GW (G0W0@HSE06) gives C6H14N4O4S2 [P-1, No. 2] (at 2 GPa) a calculated smallest direct gap of 5.762 eV. MACE-MPA-0 (machine-learned potential) gives ordered NiGe1.5Si0.5 [Aem2, No. 39] (at 4.5 GPa) a volume of 14 Å³ per atom. r2SCAN predicts that Pt2PbSi2 [P6_3/mmc, No. 194] has a lattice constant a of 4.067 Å, a lattice constant c of 13.01 Å, a density of 11.65 g/cm³ and a mean distance to the nearest neighbour of 2.490 Å. HSE06 predicts that ordered Sn0.5Si2.5N4 [I-4, No. 82] has a calculated band gap of 4.8 eV.